Computed values

With r²SCAN, we obtain for lithium protactinium oxide (LiPaO₃) (Pnma) a theoretical E_g (direct) of 3.18 eV. Calculations on BiFSe₂Sr (P4/nmm) with HSE06 yield a theoretical E_g (direct) of 1.00 eV. Calculations on Na5AuO3 (Cccm) with HSE06 yield a theoretical E_g (direct) of 1.83 eV. With HSE06, we obtain for potassium copper sulfide (KCuS) (Pnma) a theoretical E_g (direct) of 2.97 eV. With HSE06, we obtain for Li4SnS4 (I-42m) a theoretical E_g (direct) of 3.92 eV. Measurements on Li4SnS4 (orthorhombic, Pnma) find a band gap of 3.54 eV. Calculations on AlF₃ (aluminium fluoride) (C2/c) with HSE06 yield a theoretical E_g (direct) of 10.37 eV, a volumetric mass density of 3.13 g/cm3 and an energy above the convex hull of competing phases of 78 meV per atom. In the lab, AlF3 (R-3c) shows a band gap of 11.0 eV (approximate value) and a density of 3.07 g/cm³ (288 to 298 K). Calculations on ordered Sn₀.₅Ge₀.₅Te (R3m) with r2SCAN+rVV10 yield a theoretical E_g (direct) of 0.60 eV. Calculations on NaOH·2H₂O (P4mm) with r2SCAN+rVV10 yield a theoretical E_g (direct) of 4.72 eV.